Computed values

Formula	Case	Functional	Remark	Result
C2H2/RuSi(110) (CsCl-type, Ru/Si-terminated)	-	RPBE//rev-vdW-DF2	the same calculation in rev-vdW-DF2 missed its lab check on binding energies	harmonic ΔG_ads at 200 °C, 10 Pa 0.19 eV; harmonic ΔG_ads at 300 °C, 10 Pa 0.45 eV; harmonic ΔG_ads at 400 °C, 10 Pa 0.71 eV
aqueous half-reaction [AsO(OH)3] + 2 e⁻ ⇌ [AsO2(OH)]²⁻ + H2O	-	DLPNO-CCSD(T)/CBS//B3LYP-D4 plus ωB97M-V/SMD solvation with no outer waters and a literature proton hydration energy	the same calculation in ωB97M-V/SMD missed its lab check; the method's mean absolute error on like measurements is 0.29 V	standard reduction potential vs. SHE -0.46 V
gas-phase dissociative electron attachment e⁻ + SiMeBr → SiMe⁻ + Br	-	CCSD(T)//ωB97X-D3(BJ)	not checked against measurements	0 K thermochemical threshold energy 2.97 eV
first transition state in the aqueous cleavage of the Si-F bond of Si(OSiH3)3-F (a cluster model of fluorinated SiO2) by H3PO4	3 further explicit waters, etchant at 1 mol/L, associative path; at this point: Si-O forms	B3LYP-D4/C-PCM	-	length of the Si–F bond to the leaving group 1.659 angstrom; magnitude of the imaginary frequency ν‡ 99 cm^-1; Si···O distance for the bond being formed 2.198 angstrom; angle of the bond being formed to the leaving-group bond 179 degrees
amorphous InGaZnO4 (a-InGaZnO4)	O atom (bonded to 1 In, 1 Ga and 1 Zn; 3.39 Å from the defect) at interstitial H (charge -1; as H on metal; nearest metals Ga at 1.6 Å, Zn at 1.8 Å, Zn at 2.9 Å, Ga at 3.1 Å and Zn at 3.5 Å)	r2SCAN	not checked against measurements; a learned potential made the glass; usually not the lowest form at this charge; includes a lasting rearrangement of the glass; without the cell's charged background, about 0.2 eV higher per unit of positive charge; with the core hole its sign may differ	initial-state O 1s core-level binding energy shift relative to the O average in the defect-free film -0.50 eV; O 1s binding energy shift in the initial-state approximation, relative to the same atom without the defect -0.17 eV
monoclinic (P21/c) ZrO2 with Sm on 12.5% of the cation sites and compensating vacancies on 3.12% of the O sites	stress-free, one quasi-random Zr28Sm4O62 cell	r2SCAN+rVV10	not checked against measurements; a more distorted form of the stress-free polar phase is lower	energy referenced to the polar Pca21 structure -21.8 meV per formula unit
clean (111) surface of copper	reaction MoF6 → MoF5* + F*, 0.88 nm² periodic slab model	RPBE//r2SCAN+rVV10	r2SCAN+rVV10 missed its lab check on barriers	activation barrier relative to the adsorbed state 1.74 eV; saddle-point energy relative to the isolated reactants 1.76 eV
the reactant complex of the gas-phase insertion Al(CH3CH(CH3)O)(CH3)2 + SiH2 → Al(CH3CH(CH3)O)(SiH2CH3)(CH3)	singlet	ωB97X-D3(BJ)	-	ΔS with respect to the free reactants at 298 K and 1 bar -182.8 J/(mol K); C–Si distance for the extra bond between the two reactants 2.63 angstrom; Mayer bond order of the extra carbon–silicon bond connecting the two reactant fragments 0.23; H–Si distance for the extra bond between the two reactants 2.07 angstrom; Mayer bond order of the extra hydrogen–silicon bond connecting the two reactant fragments 0.14; Hirshfeld group charge Q of the atoms originating from the first reactant -0.13 e
gas-phase reaction InCl2(NC4H8) → InCl2 + NC4H8	NC4H8: pyrrolidino	CCSD(T)//PBE0-D3(BJ)	not checked against measurements	enthalpy of bond dissociation at 298 K 232.9 kJ/mol
N2 adsorbed on Ru(0001)	-	detailed balance with unit sticking on optB88-vdW//rev-vdW-DF2	the same calculation in rev-vdW-DF2 missed its lab check on binding energies	base-10 logarithm of the desorption rate constant in s⁻¹ at 200 °C 8.1; base-10 logarithm of the desorption rate constant in s⁻¹ at 300 °C 9.3; base-10 logarithm of the desorption rate constant in s⁻¹ at 400 °C 10.2
SiH2 adsorbed on bare Mo(110)	coverage 0.89 per nm², intact	RPBE	at best metastable, as a reacted form is lower in r2SCAN+rVV10	shortest Si(adsorbate)-Mo(surface) bond length 2.49 angstrom
gas-phase dissociation Ni(EtCp)H → NiH + EtCp	-	r2SCAN-D4//ωB97X-D3(BJ)	not checked against measurements	BDE at 0 K 3.04 eV
amorphous WO3 with 4.1 OH per nm² (a model of tungsten's native oxide)	bis(ethylcyclopentadienyl)ruthenium adsorbed on a full inhibitor layer of trimethoxy(propyl)silane (bound by Si(nPr)(OMe)3 + H* → SiC5H13O2* + CH4O; 2.0 per nm²), less one molecule per cell,, 1.46 nm² cell	rev-vdW-DF2//r2SCAN+rVV10	not checked against measurements; one patch of a glass that a learned potential made	E_ads of the molecule (negative = bound) -1.00 eV
N_O defect in a-In-Ga-Zn-O with a cation ratio of In:Ga:Zn = 1:1:2	on a host O site, original nearest neighbours Zn (1.92 Å), Zn (1.95 Å) and In (2.11 Å)	DD-PBE0	a learned potential made the glass; not checked against measurements, and a related check on crystals missed; one site in one model	energy change on filling the oxygen vacancy from ½N2 (charge 0 before and -1 after, Fermi level at the conduction band edge, negative if favourable) 0.38 eV; energy change on filling the oxygen vacancy from ½N2 (charge +2 before and -1 after, Fermi level at the conduction band edge, negative if favourable) -0.67 eV
amorphous MoO3 with 4.1 OH/nm² (model of the native oxide on Mo)	reaction OH* + BuSH → SBu* + H2O (BuSH = butanethiol), surface cell area 1.46 nm², p = 10 Pa	transition-state theory on optB88-vdW//r2SCAN+rVV10	r2SCAN+rVV10 missed its lab check on sticking probabilities; one patch of a glass that a learned potential made; with estimated vibrations	log10 of the rate constant from the adsorbed state in s⁻¹ at 250 °C 4.2
gas-phase reaction B(OiPr)3 + H2O → B(OH)(OiPr)2 + iPrOH	-	ωB97M-V//PBE0-D3(BJ)	not checked against measurements	reaction enthalpy at 298 K 8.3 kJ/mol; reaction Gibbs free energy at 298 K and 1 bar -5 kJ/mol; reaction Gibbs free energy at 500 K and 1 bar -16 kJ/mol; reaction Gibbs free energy at 700 K and 1 bar -27 kJ/mol